Computed values

Compound	System	Theory	Remark	ΔEB(Zn 1s, initial state) with respect to the pristine-film Zn average [eV]	Change in the atom's initial-state Zn 1s binding energy on introducing the defect [eV]
InGaZnO₄ quenched into the amorphous state at 3 K ps⁻¹	Zn atom (bonded to 5 O; 3.44 Å from the defect) at an O vacancy holding one H (charge +1; as H on metal; the missing O was bonded to 2 In and 1 Ga; nearest metals Ga at 1.9 Å, In at 2.0 Å, In at 2.4 Å, Ga at 3.3 Å and Zn at 3.4 Å)	DFT-r2SCAN	not checked against measurements; a learned potential made the glass; without the cell's charged background, about 0.2 eV higher per unit of positive charge; with the core hole its sign may differ	0.45	0.06